Simulation summary

[HSE] In3Al2SbSe6 in C2/m: formation energy = -0.53 eV/atom
[r²SCAN] potassium sodium arsenide (KNa2As) in Immm: highest zone-centre vibration of the computed cell = 202.6 cm⁻¹